Zr3Rh2IrIn3 (space group P-6) by r2SCAN -> logarithmic average phonon frequency ω<sub>log</sub> in r2SCAN 9.3 meV, λ<sub>L</sub> (clean limit, r2SCAN) 115 nm, r2SCAN superconducting coherence length in the clean limit 67 nm, superconducting gap variation over the Fermi surface (r2SCAN) 63 %, electron–phonon coupling constant times mean square phonon energy in r2SCAN 125 meV²
orthorhombic AcAlS<sub>3</sub> (space group No. 62) by r2SCAN -> shear modulus of elasticity 44 GPa, elastic modulus (E) 111 GPa
monoclinic Cs<sub>4</sub>CoTiO<sub>6</sub> (space group No. 12), temperature: 300 by Boltzmann equation in r2SCAN+U -> mean phonon Γ/ω at room temperature (r2SCAN+U BTE) 4.44 %, κ<sub>C</sub>/(κ<sub>P</sub> + κ<sub>C</sub>) at room temperature (r2SCAN+U phonon BTE) 21.06 %
orthorhombic RbBaSb (space group No. 62), (1 0 1) surface plane by r2SCAN -> surface energy per unit area 0.35 J m-2
orthorhombic CuTe<sub>2</sub> (copper ditelluride) (space group No. 62) by PBEsol -> shear modulus of elasticity 25 GPa, elastic modulus (E) 66 GPa
tetragonal BaHg<sub>2</sub>As<sub>2</sub> (space group No. 141), temperature: 300 by Boltzmann equation in r2SCAN -> average lattice thermal conductivity at room temperature (r2SCAN) 1.94 W/mK, lowest directional κ<sub>L</sub> at room temperature (r2SCAN, phonon BTE) 1.04 W/mK, κ<sub>ph</sub> anisotropy ratio (max/min, 300 K, r2SCAN-BTE) 2.28, mean relative phonon linewidth at room temperature (BTE, r2SCAN) 1.84 %, Wigner coherence term as a fraction of the total lattice thermal conductivity at room temperature (r2SCAN, Boltzmann transport) 5.79 %
cubic HgTe<sub>3</sub> (space group No. 229), (3 2 1) surface plane by r2SCAN+rVV10 -> surface energy per unit area 0.37 J m-2
cubic ZrAuAl (space group No. 216) by r2SCAN -> K<sub>0</sub> 127 GPa
hexagonal Ti<sub>2</sub>InO (space group No. 194) by isotropic Eliashberg theory in PBEsol -> superconducting transition temperature from isotropic Eliashberg theory 15.4 K
delafossite CuInO2 (space group R-3m) by r2SCAN+rVV10 -> magnetic moment 0.00 μB per atom
Y3Zn2Al2Si4As (space group R3m), (0001) surface by r2SCAN -> surface energy per unit area 0.97 J m-2
rhombohedral Na<sub>2</sub>SnS<sub>2</sub>F<sub>2</sub> (space group No. 166) by r2SCAN -> K<sub>0</sub> 29 GPa
orthorhombic BaSnIr<sub>2</sub>O<sub>6</sub> (space group No. 63) by HSE06 -> magnetic moment 0.00 μB per atom
monoclinic Hg<sub>3</sub>MoO<sub>4</sub> (space group No. 13) by r2SCAN, of the electrons alone, at long wavelengths -> Δn 1.060, refractive index n 2.937
hexagonal BaCaAg<sub>4</sub> (space group No. 191), spin-orbit: if heavy by anisotropic Eliashberg theory in r2SCAN -> superconducting transition temperature from anisotropic Eliashberg theory in r2SCAN, including any correction for spin-orbit coupling 0.0 K
monoclinic Na<sub>7</sub>CN<sub>2</sub> (space group No. 12) by r2SCAN -> current spin polarisation (positive for majority spin) 0.00 %, ω<sub>p</sub> (maximum over directions) 4.73 eV, resistivity–MFP product 27.4 10⁻¹⁶ Ω m², ρλ along the best axis 18.4 10⁻¹⁶ Ω m², rms group velocity of electrons at the Fermi energy 7.79 10⁵ m/s, ω<sub>p</sub> (E ∥ a) 4.73 eV
monoclinic Cu<sub>2</sub>MgIn<sub>2</sub>S<sub>5</sub> (space group No. 8) by r2SCAN -> enthalpy of formation -0.82 eV per atom
rhombohedral Li<sub>3</sub>Ag<sub>3</sub>Lu<sub>6</sub>Mg<sub>20</sub>S<sub>32</sub> (space group No. 155), temperature: 300 by Boltzmann equation in PET-MAD, on a structure that the potential relaxed and DFT didn't -> mean phonon thermal conductivity κ<sub>ph</sub> at room temperature from the Peierls-Boltzmann equation with a learned interatomic potential 1.28 W/mK, κ<sub>ph</sub> at room temperature along the most thermally conductive direction, from the BTE using a machine learning potential (MLP) 1.35 W/mK, lowest directional lattice thermal conductivity at room temperature from the Boltzmann transport equation with a machine-learning interatomic potential 1.25 W/mK, ratio of maximum to minimum directional lattice thermal conductivity at room temperature from the Boltzmann transport equation with a machine learning interatomic potential 1.08, MLIP-BTE average κ<sub>lat</sub> at room temperature with no isotope scattering 1.28 W/mK, mode-averaged relative phonon linewidth ⟨Γ/ω⟩ (MLFF + BTE, 300 K) 4.40 %
cubic ScIr<sub>3</sub>H (space group No. 221) by r2SCAN -> shear modulus of elasticity 147 GPa, elastic modulus (E) 371 GPa
LiGaAlSiSb (space group R3m), (11-20) surface by r2SCAN -> ionization potential (IP) 4.36 eV
cubic hafnium molybdate (space group No. 198), wavelength: 213, thickness: 1000, diameter: 30, bias: 2, gap: HSE06, bands: semilocal by a photodiode's simulation (drift-diffusion, with HSE06's gap and AMSET on r2SCAN's bands) -> photodiode cut-off frequency 0.45 GHz, quantum efficiency η at λ = 213 nm 100 %, η × f<sub>3dB</sub> 0.45 GHz, photocurrent density at saturation 69.7 A/cm²
Na3In2Hf4N8F (space group R-3m), (0001) surface by r2SCAN -> surface energy per unit area 0.99 J m-2
orthorhombic RbKCdSn (space group No. 59), gap: HSE06, wavelength: 589, thickness: 30 by r2SCAN with independent particles and HSE06's gap, where absorption reaches 1 per μm (remark: 0.31 eV above the gap) -> optical absorption edge taken at α = 1 μm⁻¹ 0.70 eV
trigonal HfGe<sub>2</sub>N<sub>4</sub> (space group No. 164) by r2SCAN+rVV10 -> atomic volume 11.9 Å³ per atom